{"compound": "trigonal Mg2PbCl6", "space_group": "P-31m", "method": "r2SCAN shifted to the HSE06 gap + SOC", "long-wavelength refractive index": 1.87, "electronic contribution to the dielectric constant": 3.50, "refractive index n (λ = 589 nm)": 1.92, "long-wavelength Δn": 0.006, "optical anisotropy Δn (589 nm)": 0.008, "Abbe number": 23}